1. an N vacancy with added 2 H near the interface of Al2O3 on Al0.25Ga0.75N(0001), 1.5 Å into the Al0.25Ga0.75N from interface 1, the Ga face, (0001), of Al0.25Ga0.75N against Al2O3: HSE06 (remark: one site in one model; the defect moves or rebonds away from this site; not checked against measurements) binding energy (positive if bound) relative to 2 separate atoms of interstitial H 5.0 Å into the Al0.25Ga0.75N (Fermi level at the CBM of Al0.25Ga0.75N) 2.92 eV